Simulation summary

Compound	System	Functional	Remark	Result
gas-phase reaction SiCl(CH3)3 + cyclo[OSiH2OSiH2OSiH2] → Si(CH3)3(OSiH2OSiH2OSiH2Cl)	second reactant: a molecular model of a siloxane ring of three Si; surface modeled: silica	transition-state theory with Eckart tunneling on ωB97M-V//ωB97X-D3(BJ)	not checked against measurements; part of the path wasn't followed, so the barrier may be higher	log10 k_HPL at 100 °C (k in cm³/molecule/s) -35.2; log10 k_HPL at 200 °C (k in cm³/molecule/s) -31.0; log10 k_HPL at 300 °C (k in cm³/molecule/s) -28.2; log10 k_HPL at 400 °C (k in cm³/molecule/s) -26.2
the gas-phase oxygen transfer RhCp + N2O → RhOCp + N2	-	transition-state theory with Eckart tunneling on PBE0-D3(BJ)//ωB97X-D3(BJ)	the same calculation in ωB97M-V missed its lab check on rates; needs a change of spin, so may be far slower; overstated, as the saddle lies below the reactants	common logarithm of the limiting high-pressure second-order rate constant in cm³/(molecule·s) at 100 °C via the triplet pathway -10.2; common logarithm of the limiting high-pressure second-order rate constant in cm³/(molecule·s) at 200 °C via the triplet pathway -10.7; common logarithm of the limiting high-pressure second-order rate constant in cm³/(molecule·s) at 300 °C via the triplet pathway -11.0; common logarithm of the limiting high-pressure second-order rate constant in cm³/(molecule·s) at 400 °C via the triplet pathway -11.2
gas-phase silylation reaction MoO₂F₂ + Si₂H₆ → MoO₂(SiH₃)F + SiH₃F	-	transition-state theory with Eckart tunneling on PBE0-D3(BJ)//ωB97X-D3(BJ)	not checked against measurements	log10 k_HPL at 100 °C (k in cm³/molecule/s) -31.8; log10 k_HPL at 200 °C (k in cm³/molecule/s) -28.1; log10 k_HPL at 300 °C (k in cm³/molecule/s) -25.7; log10 k_HPL at 400 °C (k in cm³/molecule/s) -24.0
metathesis reaction PtCl₂(CO)₂ + SiH(CH₃)₃ → PtHCl(CO)₂ + SiCl(CH₃)₃ in the gas phase	-	transition-state theory with Eckart tunneling on PBE0-D3(BJ)//ωB97X-D3(BJ)	not checked against measurements; a far lower saddle may exist	log10 k_HPL at 100 °C (k in cm³/molecule/s) -26.7; log10 k_HPL at 200 °C (k in cm³/molecule/s) -24.2; log10 k_HPL at 300 °C (k in cm³/molecule/s) -22.5; log10 k_HPL at 400 °C (k in cm³/molecule/s) -21.3
gas-phase oxidative addition Mo(CH2CHCH2)Cp(CO) + H2 → MoH2(CH2CHCH2)Cp(CO)	-	transition-state theory with Eckart tunneling on ωB97M-V//ωB97X-D3(BJ)	this method missed its lab check on rates; in ωB97M-V at 300 °C it's limited by collisions, so only an upper bound; overstated, as the saddle lies below the reactants; may be far slower at low pressure	log10 k_HPL at 100 °C (k in cm³/molecule/s) -8.8; log10 k_HPL at 200 °C (k in cm³/molecule/s) -8.8; log10 k_HPL at 300 °C (k in cm³/molecule/s) -8.7; log10 k_HPL at 400 °C (k in cm³/molecule/s) -8.7
gas-phase formation of In(CH₃)₂I and CH₄ from In(CH₃)₃ and HI by protonolysis	-	transition-state theory with Eckart tunneling on ωB97M-V//ωB97X-D3(BJ)	this method missed its lab check on rates	log10 k_HPL at 100 °C (k in cm³/molecule/s) -16.1; log10 k_HPL at 200 °C (k in cm³/molecule/s) -15.6; log10 k_HPL at 300 °C (k in cm³/molecule/s) -15.2; log10 k_HPL at 400 °C (k in cm³/molecule/s) -14.9
metathesis reaction CrO₂Cl₂ + Si₂H₆ → CrH(O)₂Cl + SiH₃SiH₂Cl in the gas phase	-	transition-state theory with Eckart tunneling on CCSD(T)//ωB97X-D3(BJ)	not checked against measurements; its basis overbinds saddles with such heavy atoms, so the barrier is probably too low	log10 k_HPL at 100 °C (k in cm³/molecule/s) -27.4; log10 k_HPL at 200 °C (k in cm³/molecule/s) -24.6; log10 k_HPL at 300 °C (k in cm³/molecule/s) -22.7; log10 k_HPL at 400 °C (k in cm³/molecule/s) -21.4
gas-phase reaction MoO₂I₂ + SiH₃N(CH₃)₂ → MoO₂(N(CH₃)₂)I + SiH₃I	-	transition-state theory with Eckart tunneling on PW6B95-D3(BJ)//ωB97X-D3(BJ)	not checked against measurements	log10 k_HPL at 100 °C (k in cm³/molecule/s) -21.7; log10 k_HPL at 200 °C (k in cm³/molecule/s) -20.5; log10 k_HPL at 300 °C (k in cm³/molecule/s) -19.7; log10 k_HPL at 400 °C (k in cm³/molecule/s) -19.2